DFT results

At the vdW-DF3-opt1 level, LaSc5Al4 intermetallic (#123) shows a density of states within about 0.4 eV of the Fermi level of 0.719 states/eV per atom.
According to HISS+SOC, the (1 0 0) surface plane of lanthanum scandium germanide La2ScGe2 (#127) (11.2-Å-thick slab) has a theoretical band gap of 0.00 eV.
At the DFT-LDA level, neutral interstitial phosphorus in As5Ga3In4P2 (#160) (42 atoms per supercell) (remark: doubtful: the moment doesn't fit the electron count, so bands are partly filled on this k-mesh) shows a net spin moment of the cell of 0.536 μB and a largest spin moment on one atom of 0.174 μB.
At the r2SCAN meta-GGA level, the (010) surface of Sc3Rh (Pnma) (12.6 Å film) shows a surface energy of 1.35 J/m².
At the vdW-DF-C09 level, CdSe3Te2Zn4 (#44) shows an electron effective mass of 0.08 electron masses.
According to r2SCAN meta-GGA, La8AgSn2 intermetallic (#12) has a density of states within about 0.4 eV of the Fermi level of 1.114 states/eV per atom.
At the r²SCAN+SOC level, the (001) surface of HgP2 (P43212) (9.8 Å film) (remark: doubtful: it includes the strain energy of another functional's geometry) shows a surface energy of 0.40 J/m².
At the PET-MAD-S 1.6 (machine-learned potential) level, HfVGa (P4/nmm) shows a lowest optical phonon at the zone centre (negative if imaginary) of 88.00 cm⁻¹.